r²SCAN predicts that LiGa2SnSb [P-4m2] has a shear modulus μ of 35 GPa and an E of 84 GPa.

r²SCAN predicts that NiGeTe [Pbca] has a shear modulus μ of 57 GPa and an E of 142 GPa.

r²SCAN gives W2Tc5Ge2 [Cmcm] a shear modulus μ of 110 GPa and an E of 291 GPa.

r2SCAN+rVV10 predicts that MgZnTe2 [R3m] has a shear modulus μ of 17 GPa and an E of 46 GPa.

r²SCAN predicts that YAg3OBr4 [P4/nmm] has a shear modulus μ of 14 GPa and an E of 39 GPa.

r²SCAN gives ZnGa2GeN4 [Pmn21] a shear modulus μ of 109 GPa and an E of 275 GPa.

r²SCAN predicts that BaSiI [I-4] has a shear modulus μ of 7 GPa and an E of 18 GPa.

r²SCAN predicts that BiTiF7 [P21] has a shear modulus μ of 25 GPa and an E of 59 GPa.

r²SCAN gives ZnAl2TiN4 [Pc] a shear modulus μ of 91 GPa and an E of 236 GPa.

r2SCAN+rVV10 gives YTe2S [Cmcm] a shear modulus μ of 27 GPa and an E of 68 GPa.

r²SCAN predicts that FeB-type MnB [Pnma] has a shear modulus μ of 194 GPa and an E of 471 GPa.

r²SCAN predicts that MgTiN2 [R-3m] has a shear modulus μ of 170 GPa and an E of 405 GPa.

r²SCAN gives Hf6NbN7 [R3m] a shear modulus μ of 183 GPa and an E of 450 GPa.

r²SCAN predicts that GaAlTeO6 [P42nm] has a shear modulus μ of 130 GPa and an E of 325 GPa.

r²SCAN predicts that SmNiB4 [Cmmm] has a shear modulus μ of 136 GPa and an E of 329 GPa.

r²SCAN predicts that Na3BO3 [P63/m] has a shear modulus μ of 29 GPa and an E of 75 GPa.

r²SCAN predicts that Sc4P3 [R-3m] has a shear modulus μ of 50 GPa and an E of 122 GPa.

r2SCAN+rVV10 gives LiBe2GaSe4 [Pc] a shear modulus μ of 34 GPa and an E of 86 GPa.

r²SCAN predicts that Al3Ti4N7 [P3m1] has a shear modulus μ of 146 GPa and an E of 364 GPa.

r²SCAN predicts that CsNa2Ge2Cl7 [Fmm2] has a shear modulus μ of 8 GPa and an E of 21 GPa.

r2SCAN+rVV10 predicts that ZnAl2GeSb4 [I-42m] has a shear modulus μ of 32 GPa and an E of 80 GPa.

r²SCAN predicts that Be2B2O5 [Cmc21] has a shear modulus μ of 151 GPa and an E of 356 GPa.

r2SCAN+U gives β-V2O(PO4) [I41/amd] a shear modulus μ of 93 GPa and an E of 236 GPa.

r2SCAN+D4 predicts that Pa2Te [P4/nmm] has a shear modulus μ of 35 GPa and an E of 92 GPa.